Calculated properties

Within rev-vdW-DF2, CH$_3$CH(CH$_3$)OH* → CH$_3$C(CH$_3$)OH* + H* on Mo(110) already carrying 4.5 × 10¹⁴ N(CH$_3$)$_2$/cm² (1.12 nm² surface supercell) (remark: this method missed its lab check on clean surfaces' barriers; the layer rearranges into a higher form than its reference, and a lower one may exist; it binds differently on the clean surface) is found to have an energy of the transition state less that on the clean surface, both relative to the gas of 1.61 eV.
Within rev-vdW-DF2, the reaction Ru(PhEt)(chd)* → Ru(chd)* + PhEt* on Ru(10-15) precovered with 5.9 CO per nm² (1.69 nm² cell, PhEt: ethylbenzene, chd: 1,3-cyclohexadiene) (remark: this method missed its lab check on clean surfaces' barriers; the clean surface's value is doubtful) is found to have an energy of the transition state less that on the clean surface, both relative to the gas of 0.94 eV.